Simulation summary

formula; case; theory; remark; result
hydroxylated wurtzite ZnO(0001), with 5.6 bridging OH per nm²; "Si atom (in C3H9Si; bonded to 3 C, and to O of the surface) of reacted SiMe3Cl (split into C3H9Si (on O) and Cl (on Zn)), coverage 0.92 per nm²"; r2SCAN on r2SCAN+rVV10 geometries; "the slab has an unscreened polarization field; other products may be lower"; "ground-state Bader charge of Si 2.92 e; q_Bader(Si) with the core hole (hole charge included) 2.29 e; increase in the adsorbate's Bader electron population with the core hole (an overestimate of the charge transfer) 0.27"
charge-compensated In-doped tetragonal HfO2 (P42/nmc) with In on 6.25% of cation sites and vacancies on 1.56% of O sites; clamped to the polar phase's (111) plane at -2% biaxial strain, in its own lowest orientation, one quasi-random Hf30In2O63 cell; LDA; "not checked against measurements; the tetragonal cell is distorted, and is tetragonal only on average"; "shortest pseudocubic lattice parameter 5.071 angstrom; intermediate pseudo-cubic cell parameter 5.072 angstrom; longest edge of the pseudocubic cell 5.183 angstrom"
amorphous Al2O3 with 7.2 OH per nm²; "reaction O-[C4H12NSi]* + Ru(EtCp)2 → O-Ru(EtCp)* + [C4H12NSi]EtCp (Ru(EtCp)2 = bis(ethylcyclopentadienyl)ruthenium) at a full inhibitor layer of bis(dimethylamino)dimethylsilane (bound by SiMe2(NMe2)2 + H* → SiC4H12N* + C2H7N; 1.8 per nm²), 1.11 nm² cell, gas at 10 Pa"; transition-state theory on ωB97M-V//r2SCAN+rVV10; "not checked against measurements; from a constrained structure, not a true saddle; one patch of a glass that a learned potential made; the final products' energy is unknown; the slab has a lower form; with estimated vibrations"; "log10 of the site-normalized net reaction rate in s⁻¹ at 150 °C, with competing channels neglected -68.1; log10 of the site-normalized net reaction rate in s⁻¹ at 250 °C, with competing channels neglected -55.6; log10 of the site-normalized net reaction rate in s⁻¹ at 350 °C, with competing channels neglected -47.1"
gas-phase dissociation InMe(acac)⁺ → In(acac) + CH3⁺; acac: acetylacetonato; ωB97M-V//ωB97X-D3(BJ); not checked against measurements; energy change on dissociation at 0 K 4.74 eV
HF-mediated Si–Sn bond scission in the SiGeSn model cluster SiH2(OH)-SnH3 in water; 3 further explicit waters, etchant at 1 mol/L, associative path; ωB97M-V/SMD//B3LYP-D4; this method missed its lab check; "relative Gibbs energy of the pre-reactive complex (25 °C, separated reactants as zero) 23.0 kJ/mol; G(first intermediate, adduct) − G(separated reactants) at 25 °C 55.9 kJ/mol; ΔG of the second intermediate vs. separated reactants (adduct, 25 °C) 8.0 kJ/mol; Gibbs energy of the third activated complex (breaking of the Si-Sn bond and transfer of H) minus that of the separated reactants at 25 °C 41.3 kJ/mol; G(Int3) − G(separated reactants) at 25 °C (Int3: bond cleaved, new group on the centre) 19.7 kJ/mol; free energy of the H-transfer transition state TS4 relative to the isolated reactants at 25 °C 23.7 kJ/mol"
SiO2 (amorphous, surface OH: 4.1 nm⁻²); "band of the symmetric C-H stretch of CH2 bonded to C and N (mixed with the symmetric C-H stretch of CH3 bonded to N; 2 modes per cell) at the reacting site before the step O-H* + O-Hf(NEtMe)3* → (O)2Hf(NEtMe)2* + HNEtMe (earlier: Hf(NEtMe)4 binds at O-H and loses NEtMe as HNEtMe), 1.5 nm² cell"; PBEsol; "such values missed their lab check in r2SCAN+rVV10; one small patch, and a learned potential made the glass"; intensity-weighted average harmonic wavenumber 2866 1/cm
ferroelectric orthorhombic HfO2; argon at an interstitial site; r2SCAN with HSE06 band edges; "the carriers may be the host's own; a lower state may be missing; a charge may not be stable; the host's gap may be too narrow; the carriers probably lie mostly on the host's atoms; the guest may have taken a host atom's site"; "(+3/+2) CTL above the VBM 0.55 eV; (+3/+2) CTL below the CBM 5.53 eV"
c-Si; gold on a lattice site neighboring fluorine at an interstitial site, charge 0, spin 1, about Cs symmetry, nucleus: Si with 4 Si at 2.36 Å, 3.72 Å from the atom with the most spin, mean of 2 alike; DD-PBE0 on HSE06 geometries; the ground state is unsure; N↑ − N↓ in the atom's Voronoi cell 0.022 electrons